Simulation summary

r2SCAN run on Ti4NbCo5 [P4/mmm] finished: magnetic moment per atom = 0.45 μ_B/atom